1. SrIrNiZn (R3m): r²SCAN unit cell dimension a 4.232 Å, unit-cell parameter c 15.65 Å, mass density 8.287 g/cm3, average nearest-neighbor distance ⟨dNN⟩ 2.591 Å, minimum interatomic distance 2.453 Å
2. Zn2Sn2P2BiSb (P1): r²SCAN average volume per atom 27.1 Å^3/atom
3. PbB2Se4 (I422), (100)-oriented surface, 14.8 Å film: TASK calculated bandgap 2.62 eV
4. Pd2Ca2Sr (P4/mbm), (100)-oriented surface, 15.8 Å film: WC work function φ 1.84 eV
5. CuAg5 (P-3m1): PBEsol (remark: without LO-TO splitting) highest-frequency Γ mode without LO–TO splitting 211 cm-1
6. MoTa3 (Immm), neutral tantalum vacancy (V_Ta) (site 2 of 2), 36-atom cell: SOGGA density of states within about 0.4 eV of the Fermi energy 0.972 states/eV per atom
7. ZrGe2Si3N8 (Cc), neutral silicon-on-germanium antisite (Si_Ge) (site 2 of 2), 28-atom cell, from the pure elements: r2SCAN+D3(BJ)-ATM defect formation enthalpy ΔHf -2.64 eV
8. Mo3V8Hf (P3m1), neutral molybdenum vacancy (Vac_Mo) (next to 4 Mo and 12 V), 36-atom cell, from the pure elements: r²SCAN defect formation enthalpy ΔHf 5.58 eV